Computed values

tetragonal Co$_{4}$GeMn$_{2}$Si [No. 123] by WC -> calculated E$_{g}$ 0.00 eV
monoclinic tin titanium niobium sulfide SnTiNb$_{2}$S$_{8}$ [No. 5], Sn-site Bi, site fraction 1/4 by r²SCAN+D3(BJ) -> density of states within about 0.4 eV of the Fermi energy 0.429 states/eV per atom
tetragonal intermetallic Mg$_{2}$HfZrRh$_{4}$ [No. 123], neutral Rh vacancy, 32 atoms per supercell by r2SCAN -> density of states within about 0.4 eV of the Fermi energy 0.379 states/eV per atom
delta-Al3Ni2 [P-3m1], Cr substituting for Ni, 1 in 12 by v2-sregTM -> density of states within about 0.4 eV of the Fermi energy 0.326 states/eV per atom, spin polarization near the Fermi level -1.72 %, total spin moment m$_{s}$ of the cell 3.251 Bohr magnetons, largest atomic spin magnetic moment 2.793 Bohr magnetons
orthorhombic C$_{2}$Ca$_{2}$CoN$_{2}$ [No. 72], Co-site Ga, site fraction 1/4 by r²SCAN+rVV10 -> density of states within about 0.4 eV of the Fermi energy 0.220 states/eV per atom
monoclinic GeSeSnTe [No. 8], Se-site P, site fraction 1/9 by r2SCAN (remark: doubtful: it includes the strain energy of another functional's geometry) -> substitution energy 0.95 eV
cubic KF (potassium fluoride) [No. 221], F-site S, site fraction 1/16 by ωB97X (remark: doubtful) -> calculated largest gap near E$_{F}$ 5.565 eV; vs experiment: undoped KF (Fm-3m): band gap 11.0 eV
monoclinic titanium vanadium chromium nitride Ti$_{4}$VCrN$_{6}$ [No. 12], neutral Cr-on-Ti antisite (site 2 of 2), 24-site supercell, all Δμ = 0 relative to the elemental phases by r2SCAN (remark: doubtful) -> formation energy 2.05 eV
tetragonal intermetallic HfPd$_{2}$In [No. 123], neutral Pd vacancy, 32-site supercell, all Δμ = 0 relative to the elemental phases by PBEsol -> formation energy 1.83 eV
trigonal mercury zinc telluride Hg$_{2}$ZnTe$_{3}$ [No. 156], (11-20) facet, 9.0 Å slab by HSE06 -> IP 5.49 eV
orthorhombic HfTe$_{5}$ (hafnium pentatelluride) [No. 63], Hf-site Sn, site fraction 1/6 by rVV10 (remark: doubtful) -> substitution energy 2.97 eV
BaCu2HfSe4 [I222], (001) surface, 12.7 Å film by PBEsol -> surface energy per unit area 0.23 J m⁻²
tetragonal barium strontium indium phosphide BaSr$_{3}$In$_{4}$P$_{4}$ [No. 107] by HSE06 -> cell volume per atom 30.2 A^3/atom
tetragonal Cl$_{6}$PoRb$_{2}$ [No. 87] by HSEsol -> calculated direct band gap 4.430 eV
rhombohedral AlGaHfMgO$_{6}$ [No. 146] by RPA@r²SCAN -> formation energy -3.06 eV/atom
rhombohedral molybdenum carbide Mo$_{4}$C$_{3}$ [No. 160] by SevenNet-0 (machine-learned potential) -> lowest zone-centre optic mode frequency (negative when imaginary) 55.15 cm⁻¹